Calculated properties

Task: estimate the PET-MAD-S 1.6 (machine-learned potential) result for a lutetium-on-yttrium substitution (Lu_{Y}) (3-fold site) in Y3InN2 (space group P6_3/mmc) (sublattice concentration 1/18).
Answer: ΔE_sub -0.02 eV

Q: What does r²SCAN-L give for Mo substituting for Ti in ZrTi2Te6 (space group P-31m) (1 in 6) (remark: doubtful: it includes the strain energy of another functional's geometry)?
A: The ΔE_sub is 2.39 eV.

Task: estimate the PET-OMat-S (machine-learned potential) result for the (100) facet of AlBAs2 (space group P-4m2) (12.8-Å-thick slab).
Answer: surface formation energy 0.70 J/m^2

Task: estimate the HSE06+D3(BJ) result for a sheet of NbSn3S8 (space group P2/m) (2 layers) (remark: doubtful: the cells may differ in a second way, such as a distortion that only some of them made, so their differences needn't come from the stated change).
Answer: density of electronic states g(E) within roughly 0.2 eV on either side of the Fermi level 0.135 states/eV per atom

Task: estimate the PET-OMAD-S (machine-learned potential) result for Hf4CuAg3Ge8 (space group I-42m).
Answer: bulk modulus 119 GPa

Q: What does HSE06 hybrid DFT give for KTlTe2 (space group I4/mcm)?
A: The ΔEf is -0.62 eV per atom.

Q: What does SevenNet-l3i5 (machine-learned potential) give for a neutral selenium vacancy (V_{Se}) (site 1 of 3) in Pb5SSe3Te (space group Cm) (30-atom supercell, referenced to the pure elements)?
A: The ΔEf is 1.79 eV.

Task: estimate the mBEEF result for a (11-20)-oriented film of Ca2LaAg2Ge2 (with a thickness of about 11 Å, orientation given in the ordered crystal's own axes).
Answer: E_vac − EF 3.33 eV

Task: estimate the DFT (PBEsol) result for TiCo6Sn6 (space group P6/mmm).
Answer: S-wave velocity of the polycrystalline material 2.958 km s⁻¹ and elastic-constant Debye temperature TD 395.3 K

Task: estimate the r2SCAN meta-GGA result for Pt substituting for Pd (site 2 of 3) in IrPd5 (space group P-6m2) (1 in 45).
Answer: ΔE_sub -0.08 eV

Q: What does r2SCAN meta-GGA give for an isolated sheet of PtNb2Te6 (space group C2/m) (thickness of 2 layers)?
A: The density of electronic states g(E) within roughly 0.2 eV on either side of the Fermi level is 0.243 states/eV per atom.

Q: What does r2SCAN meta-GGA give for Zr3Pd4Sb2As2 (space group I-42m)?
A: The hole effective mass mh* harmonically averaged over directions is 0.402 m₀.